Relaxed structures from a DFT study of B on Al's site next to Li on Al's site in AlN (P63mc)

They can include metastable forms, forms that only their symmetry keeps from distorting, and reference structures, such as a clean host or a free molecule. Many lattices were held, and may come from another functional. Learned potentials proposed many of the starting structures, and made any amorphous part.

A supercell with the defect (78 Al, 1 B, 1 Li and 80 N atoms, charge -1, net moment 1 μB), relaxed in HSE06:
160
Lattice="-12.4285 0 0 6.2142 -5.3817 9.9579 -1.5536 13.4542 0" pbc="T T T"
Al -12.44 1.712 0.006
Al -9.336 1.74 0.004
Al -6.208 1.798 0.001
Al -10.87 4.47 0
Al -12.424 7.161 0.001
Al -10.91 9.903 0.008
Al -1.515 9.866 0.035
B -12.364 12.579 0.047
Al -9.361 12.583 0.012
Li -3.275 12.653 0.066
N -10.859 -0.894 1.691
N -7.77 -0.891 1.904
N -4.67 -0.898 1.906
N -9.315 1.791 1.9
N -6.214 1.799 1.906
N -3.112 1.799 1.908
N 0.005 1.791 1.905
N -10.869 4.484 1.903
N -7.771 4.482 1.896
N -4.663 4.488 1.901
N -1.551 4.482 1.9
N -9.323 7.179 1.892
N -6.22 7.169 1.9
N -3.102 7.18 1.897
N 0.002 7.171 1.9
N -10.878 9.867 1.899
N -7.773 9.866 1.896
N -4.664 9.854 1.903
N -1.547 9.864 1.907
N -1.547 -0.905 2.029
Al -10.877 0.876 2.431
Al -10.892 11.673 2.438
Al -1.551 11.688 2.434
Al -7.763 0.9 2.493
Al -4.655 0.893 2.486
Al -1.554 0.873 2.475
Al -9.32 3.583 2.489
Al -6.213 3.592 2.492
Al -3.108 3.584 2.489
Al 0.003 3.578 2.482
Al -10.871 6.277 2.491
Al -7.774 6.277 2.485
Al -4.657 6.282 2.481
Al -1.554 6.275 2.489
Al -9.321 8.972 2.489
Al -6.215 8.973 2.479
Al -3.111 8.979 2.493
Al 0.002 8.966 2.493
Al -7.767 11.661 2.489
Al -4.642 11.665 2.475
N -9.33 -1.785 4.352
N -6.221 -1.801 4.393
N -3.124 -1.81 4.404
N 0.039 -1.795 4.368
N -7.764 0.897 4.394
N -4.662 0.897 4.395
N -1.556 0.917 4.4
N 1.559 0.88 4.354
N -9.316 3.587 4.391
N -6.214 3.595 4.4
N -3.112 3.597 4.397
N 0.004 3.59 4.385
N -7.773 6.278 4.385
N -4.656 6.282 4.38
N -1.555 6.28 4.391
N 1.559 6.281 4.391
N -9.32 8.968 4.391
N -6.217 8.969 4.376
N -3.107 8.971 4.398
N 0.003 8.964 4.384
Al -1.548 -0.901 4.915
Al -7.772 -0.904 4.971
Al -4.663 -0.903 4.979
Al 1.56 -0.899 4.983
Al -9.325 1.788 4.969
Al -6.211 1.794 4.98
Al -3.106 1.797 4.978
Al 0.004 1.789 4.961
Al -7.769 4.492 4.988
Al -4.66 4.498 4.989
Al -1.55 4.484 4.98
Al 1.555 4.486 4.98
Al -9.321 7.177 5
Al -6.212 7.18 4.95
Al -3.109 7.176 4.987
Al 0.002 7.175 4.983
Al -7.762 9.859 4.991
Al -4.671 9.861 4.987
Al -1.545 9.873 4.969
Al 1.552 9.871 4.967
N -6.204 7.18 6.829
N -6.192 -3.607 6.889
N -3.119 -3.607 6.9
N -0.001 -3.586 6.873
N 3.103 -3.585 6.859
N -7.765 -0.908 6.878
N -4.664 -0.899 6.882
N -1.555 -0.904 6.853
N 1.56 -0.893 6.88
N -6.215 1.797 6.882
N -3.113 1.803 6.884
N 0.006 1.792 6.87
N 3.111 1.798 6.877
N -7.762 4.507 6.899
N -4.665 4.507 6.901
N -1.552 4.486 6.882
N 1.558 4.479 6.869
N -9.307 7.168 6.906
N -3.121 7.171 6.895
N -0.006 7.18 6.871
Al -1.554 0.891 7.447
Al -6.208 -1.816 7.48
Al -3.107 -1.803 7.455
Al -0.002 -1.791 7.457
Al 3.109 -1.803 7.478
Al -7.767 0.889 7.466
Al -4.661 0.893 7.467
Al 1.556 0.902 7.47
Al -6.214 3.59 7.474
Al -3.11 3.599 7.472
Al 0.006 3.589 7.472
Al 3.109 3.602 7.471
Al -7.729 6.318 7.46
Al -4.694 6.308 7.497
Al -1.554 6.284 7.478
Al 1.548 6.277 7.515
Al -6.214 8.923 7.508
Al -3.103 8.972 7.471
Al 0.004 8.97 7.47
Al 3.104 8.973 7.514
N 4.655 -4.378 9.338
N 1.439 6.215 9.341
N -4.644 -4.701 9.444
N -1.549 -4.477 9.37
N 1.545 -4.48 9.369
N -6.183 -1.824 9.379
N -3.118 -1.833 9.365
N -0.004 -1.786 9.363
N 3.094 -1.777 9.373
N -4.657 0.89 9.369
N -1.567 0.888 9.358
N 1.557 0.912 9.37
N 4.665 0.886 9.368
N -6.209 3.574 9.372
N -3.134 3.618 9.372
N -0.017 3.566 9.371
N 3.134 3.623 9.373
N -7.313 6.289 9.38
N -1.616 6.287 9.374
N -4.812 6.381 9.435
Al -3.114 1.806 9.949
Al 3.125 -3.596 9.954
Al -1.566 -0.912 9.95
Al 1.552 -0.889 9.956
Al 4.671 -0.926 9.953
Al -0.011 1.787 9.955
Al 3.117 1.807 9.955
Al -1.559 4.494 9.954
Al 1.541 4.508 9.956
Al -0.002 7.163 9.952
